{"formula": "MeOH adsorbed on AlN(10-10), with one F on each top Al and one H on each top N", "case": "non-dissociative adsorption, θ = 1.08 nm⁻²", "xc": "r2SCAN+rVV10", "slab deformation energy [eV]": 0.08, "deformation energy of the adsorbate [eV]": 0.01, "ΔE_int of the deformed adsorbate and slab [eV]": -0.88, "nonlocal vdW term of the adsorption energy [eV]": -0.16, "ΔZPE_ads [eV]": 0.05, "highest harmonic ν̃ of the adsorbate [1/cm]": 3752}